CaC2-type barium peroxide, nitrogen substitutional on oxygen (NO) by hybrid DFT (HSE06) -> (+/0) level relative to the valence band maximum 1.08 eV
β-yttrium disilicate (C2/m, No. 12), oxygen self-interstitial (O_{i}) by DD-RSH-CAM -> (2+/0) level relative to the valence band maximum 3.00 eV, (2+/0) level's depth below the conduction band minimum 5.64 eV, (0/2-) level relative to the valence band maximum 4.38 eV, (0/2-) level's depth below the conduction band minimum 4.25 eV
La3GaO6 (Cmc21, No. 36), gallium self-interstitial (Ga_{i}) by r2SCAN with HSE06 band edges -> (-/2-) level relative to the valence band maximum 4.16 eV, (-/2-) level's depth below the conduction band minimum 1.32 eV, (2-/3-) level relative to the valence band maximum 4.64 eV, (2-/3-) level's depth below the conduction band minimum 0.84 eV
Cu4SnP10 (R3m, No. 160), phosphorus vacancy (VP), 9b site (0.17, 0.83, 0.33) by DD-RSH-CAM (remark: further charges may be stable) -> (+/-) level relative to the valence band maximum 0.88 eV, (+/-) level's depth below the conduction band minimum 0.10 eV
Cu2Ga2TeS3 (C2, No. 5), nitrogen substitutional on sulfur (NS), 2b site (0, 0.78, 0.5) by DD-RSH-CAM -> (0/-) level relative to the valence band maximum 0.84 eV, (0/-) level's depth below the conduction band minimum 1.39 eV
zinc blende gallium arsenide, carbon substitutional on gallium (CGa) by hybrid DFT (HSE06) -> (+/0) level relative to the valence band maximum 1.02 eV, (+/0) level's depth below the conduction band minimum 0.33 eV, (0/-) level relative to the valence band maximum 1.34 eV, (0/-) level's depth below the conduction band minimum 0.01 eV; vs experiment: GaAs (F-43m): defect level below the conduction band 0.0059 eV (for C, donor), defect level below the conduction band 5.9 meV (for C, donor, on Ga site), defect level above the valence band 0.026 eV (for C, shallow acceptor); GaAs (cubic, F-43m): defect level above the valence band 26 meV (for C, 298 K, acceptor)
β-Si3N4 (P63/m), interstitial Ta by r2SCAN with HSE06 band edges -> (4+/3+) level relative to the valence band maximum 0.04 eV
palmierite-type barium orthovanadate, silicon substitutional on vanadium (Si_{V}) by r2SCAN with HSE06 band edges -> (+/0) level relative to the valence band maximum 0.51 eV
HgGa4Sb4Te (R3m), Te vacancy by hybrid DFT (HSE06) (remark: further charges may be stable) -> (2+/0) level relative to the valence band maximum 0.06 eV, (2+/0) level's depth below the conduction band minimum 0.52 eV, (0/-) level relative to the valence band maximum 0.43 eV, (0/-) level's depth below the conduction band minimum 0.14 eV, (-/2-) level relative to the valence band maximum 0.45 eV, (-/2-) level's depth below the conduction band minimum 0.12 eV
In3AlAs4 (P-43m, No. 215), oxygen substitutional on arsenic (OAs) by hybrid DFT (HSE06) (remark: further charges may be stable) -> (+/-) level relative to the valence band maximum 0.81 eV, (+/-) level's depth below the conduction band minimum 0.22 eV
beta-Ga2O3 (C2/m), vacancy of O next to a vacancy of O by hybrid DFT (HSE06) -> (2+/0) level relative to the valence band maximum 2.94 eV, (2+/0) level's depth below the conduction band minimum 1.26 eV
BaSi(PO4)2 (C2/m), Nb on Si's site by r2SCAN with HSE06 band edges -> (2-/3-) level relative to the valence band maximum 6.88 eV, (2-/3-) level's depth below the conduction band minimum 0.52 eV
monoclinic ZrO2 (P21/c), Cd on Zr's site by r2SCAN with HSE06 band edges (remark: further charges may be stable) -> (0/2-) level relative to the valence band maximum 1.18 eV, (0/2-) level's depth below the conduction band minimum 4.03 eV
orthorhombic CaGe2O5, calcium antisite on the germanium site (CaGe), Wyck. 4h, x/a = 0.11, y/b = 0.65, z/c = 0.5 by DD-RSH-CAM (remark: further charges may be stable) -> (0/-) level relative to the valence band maximum 2.54 eV
Tb3WO6(BO3) (P63, No. 173), tungsten vacancy (VW) by r2SCAN with HSE06 band edges (remark: further charges may be stable; 4f levels left out) -> (4+/3+) level relative to the valence band maximum 0.62 eV
altaite (lead telluride), tellurium antisite on the lead site (TePb) by hybrid DFT (HSE06) (remark: further charges may be stable) -> (2+/+) level relative to the valence band maximum 0.50 eV, (2+/+) level's depth below the conduction band minimum 0.65 eV, (+/0) level relative to the valence band maximum 0.52 eV, (+/0) level's depth below the conduction band minimum 0.63 eV, (0/2-) level relative to the valence band maximum 0.55 eV, (0/2-) level's depth below the conduction band minimum 0.60 eV